DFT results

TiRh (Cmcm, orthorhombic), lattice fixed to that of VRh by HSE → calculated E_g 0.0 eV [expt.: unstrained TiRh (phase not stated): band gap 0 eV (a metal, no gap)]